Formula; Case; Theory; Remark; Result
Ag substituted for one Ta atom 0.6 Å beneath the N-terminated (10-11) surface of ε-TaN; off-site relaxation of Ag; RPBE on rescaled rev-vdW-DF2 geometries; "the same calculation in rev-vdW-DF2 missed its lab check on pure metals; metastable, as the impurity lies lower away from the site"; substitution energy (Ag taken from solid Ag, Ta returned to solid Ta) 1.96 eV
amorphous Ru50Zr50 with one Ru atom replaced by V; arithmetic mean over sites; r²SCAN; "not checked against measurements; a learned potential made the glass"; substitution energy (against bulk V and bulk Ru) 0.85 eV